Calculated properties

We ran r2SCAN+rVV10 on one H2O molecule on free-standing monolayer 1H-MoS2 with a hole of one ring (three Mo and three S columns) (at the transition state for passing through) (remark: the gas bonds to the opening on its way, and may stay there; the molecule can also react with the sheet; within the noise) and found that its guest harmonic frequency ω (8th highest mode, fixed sheet) is 99 1/cm.
We ran r2SCAN ΔSCF on r2SCAN+rVV10 geometries on a surface O atom (bonded to H and 2 Hf, and to Hf of the adsorbate; level with the adsorbate-free surface's top heavy atom) beside the adsorbed product of the step O-Hf(C5H5)(NMe2)2* + H2O → O-Hf(C5H5)(NMe2)(OH)* + HNMe2 (earlier: HfCp(NMe2)3 binds at O-H and loses NMe2 as HNMe2) on hydroxylated (001) surface of monoclinic HfO$_{2}$ with 7.6 bridging OH groups per nm² (at a coverage of 0.95/nm²) (remark: its lab check passed, but had no case like this; the product may have lower forms) and found that its E$_{B}$(O 1s) (adsorbate-free surface E$_{vac}$ = 0, calibrated to one experimental line) is 537.36 eV, its E$_{B}$(O 1s) − E$_{B}$(substrate O 1s) is 2.06 eV, its initial-state contribution to the O 1s core-level shift relative to the substrate peak is 1.14 eV and its O 1s XPS shift due to final-state effects, measured from the substrate's own peak is 0.92 eV.